- beta-Si3N4, pair made of Si-site C and a N vacancy, charge -1, on the N site with 3 Si at 1.73 to 1.74 Å, atom: C with 3 N at 1.55 to 1.56 Å, part of the defect: r²SCAN (remark: the vacancy's electrons may be shared out unevenly) Bader charge of C (ground state) 0.56 e
- gas-phase reaction Fe(acnac)3 → Fe(acnac)2 + acnac, acnac: 4-methylamino-3-penten-2-onato: PBE0-D3(BJ) (remark: a ground state's spin is unsure) Fe-N distance to the leaving ligand in the reactant 1.988 Å, Fe-O distance to the leaving ligand in the reactant 1.902 Å, total Wiberg-Mayer bond order to the leaving ligand 0.81, Bader charge on the leaving ligand in the reactant -0.54 e, electronic dissociation energy to unrelaxed fragments 341 kJ/mol
- t-HfO2:Ba (P42/nmc) with 6.25% Ba on the cation sublattice and 3.12% charge-compensating V_O on the O sublattice, fully relaxed, single Hf30Ba2O62 SQS: HSE06 (remark: not checked against measurements; the tetragonal cell is distorted, and is tetragonal only on average) shortest edge of the pseudocubic cell 5.110 Å, middle edge of the pseudocubic cell 5.135 Å, longest edge of the pseudocubic cell 5.203 Å
- the reaction Ru(C2H5)* → Ru* + C2H5* on Ru(10-11): harmonic transition-state theory on RPBE//rev-vdW-DF2 (remark: an earlier saddle may be higher) log10 of the forward rate constant in s⁻¹ (200 °C) 3.3, log10 of the forward rate constant in s⁻¹ (300 °C) 4.8, log10 of the forward rate constant in s⁻¹ (400 °C) 5.8, log10 of the backward rate constant in s⁻¹ (300 °C, per site at unit coverages) 9.4
- gaseous Co(OSi(NH2)3)(CO)2: ωB97M-V//ωB97X-D3(BJ) (remark: a ground state's spin is unsure) ground-state spin multiplicity 3
- germanium dangling bond back-bonded to three germanium atoms near the interface of SiO2 with Ge(001), 1.1 Å into the Ge from interface 2, total charge 0, reaction: Ge• + H2 → Ge-H + H: r²SCAN (remark: one path at one site in one model; the end was held apart, and is no minimum; not checked against measurements) energy of the final state relative to the neutral dangling bond alone and H2 in the gas 1.49 eV
- the reactant complex of the gas-phase ligand exchange RhF6 + SiH2Cl2 → RhClF5 + SiH2ClF, quartet: ωB97X-D3(BJ) Rh-F distance (bond that the reaction breaks) 2.13 Å, Rh-F Mayer bond order (bond that the reaction breaks) 0.25, Si-Cl distance (bond that the reaction breaks) 2.06 Å, Si-Cl Mayer bond order (bond that the reaction breaks) 1.07, Rh-Cl distance (bond that the reaction forms) 4.01 Å, Rh-Cl Mayer bond order (bond that the reaction forms) 0.00
- Cu (space group Fm-3m), solute Si on the (111) surface, unreconstructed, with the A step (close-packed, with a square microfacet), on the vicinal (557) surface with terraces 12.4 Å wide, one Si per 7.6 Å of step, with Si in place of a step-edge Cu atom: GGA-PBEsol height above the unrelaxed step edge -0.15 Å, offset from the unrelaxed step edge towards the lower terrace -0.19 Å, shortest Si-Cu distance 2.40 Å
- amorphous SiO2 film surface with an areal OH density of 4.1/nm², FC6H4NH2 adsorbed, surface cell area 1.45 nm²: r²SCAN+rVV10 (remark: one patch of a glass that a learned potential made; the slab has a lower form) shortest distance from the molecule's N to the surface's H 1.61 Å, shortest distance from the molecule's H to the surface's O 2.14 Å, net Bader charge of the adsorbed molecule 0.09 e
- perovskite (SrTiO3)_4 containing 1 substitutional Hf at Ti positions, epitaxial (001) film, -2% in-plane biaxial strain, P4 symmetry, axes apc ≤ bpc: LDA (remark: not checked against measurements; for one orientation of the dopants; the cell is polar, so this may be a frozen ferroelectric's response; omits the quantum motion that keeps real SrTiO3 non-polar; includes local shifts around the defects) ionic polarization from formal charges 10.1 μC/cm²
- Co (space group Fm-3m, No. 225), F interstitial migration, ferromagnetic state, highest-energy saddle for three-dimensional migration, F–Co coordination number 7: RPBE vibrational energy ħω of F in the fixed host (lower of two modes across the path) 52 meV, vibrational energy ħω of F in the fixed host (higher of two modes across the path) 52 meV
- a-InGaZnO4 (low density, 5.24 g/cc), H atom (neighbours Ga at 1.65 Å (which has 3 O), Zn at 1.76 Å (3 O); nearest O at 2.56 and 2.62 Å) at an O vacancy holding one H (charge -1; as H on metal; the missing O was bonded to 1 In, 1 Ga and 1 Zn; nearest metals Ga at 1.8 Å, Zn at 2.1 Å, In at 2.3 Å, Zn at 2.9 Å and Zn at 3.2 Å): r²SCAN (remark: such values missed their lab check, which had only other elements; a learned potential made the glass; it may ionize in a larger cell; metals trap two of the electrons, and in HSE06 such forms are almost never as stable as charge +1) quadrupole coupling C_Q of ²H 0.080 MHz, field-gradient asymmetry η 0.18